Calculated properties

With HSE06 ΔSCF on r²SCAN+rVV10 geometries, we obtain for a surface Zr atom (bonded to 7 O, and to F of the adsorbate; 1.4 Å below the adsorbate-free surface's top heavy atom) beside reacted CF2 (split into CF (on O and Zr) and F (on Zr)) on bare (-111) surface of monoclinic ZrO2 (θ = 0.75 nm⁻²) (remark: its lab check passed, but had no case like this; its calibration, in a metal, may not carry over; other products may be lower; less sure for a transition metal in a compound) a binding energy Eb of the zirconium 3d5/2 level with respect to the vacuum level of the surface without adsorbates (calibrated to one measured line) of 186.52 eV. Calculations on gaseous Mg(C11H25N2Si)2 (C11H25N2Si has SMILES CC(C)[N-][Si](C)(C)CN1CCCCC1) (derived from the crystal (space group P21/c, 4 formula units per primitive cell)) with rev-vdW-DF2 yield a permanent dipole moment of 4.00 D and an average Mg–N bond length of 2.124 Å. Calculations on the reaction O-Si(OEt)3* + H2 → O-SiH(OEt)2* + EtOH (co-reactant's ligand exchange; following O-H* + Si(OEt)4 → O-Si(OEt)3* + EtOH; the grafted Si is bonded to one O of the surface) on α-cristobalite SiO2(101) slab with 4.9 single Si–OH groups per square nanometer of surface (calculated in a cell of 1.63 square nanometers) with transition-state theory on rev-vdW-DF2//r²SCAN+rVV10 (remark: r2SCAN+rVV10 missed its lab check on barriers) yield a log10(r/s⁻¹) per free site from the gas at 1 Torr and 100 °C of -22.9, a log10(r/s⁻¹) per free site from the gas at 1 Torr and 200 °C of -17.3, a log10(r/s⁻¹) per free site from the gas at 1 Torr and 300 °C of -13.6 and a log10(r/s⁻¹) per free site from the gas at 1 Torr and 400 °C of -11.0. Calculations on the gas-phase oxidative addition Ir(hfac)(CO)2 + SiH4 → IrH(SiH3)(hfac)(CO)2 (hfac: hexafluoroacetylacetonate) with PBE0-D3(BJ)//ωB97X-D3(BJ) (remark: the same calculation in ωB97M-V missed its lab check on activation energies) yield a ΔH‡ (298 K, singlet path, vs. separated reactants) of 45.0 kJ/mol.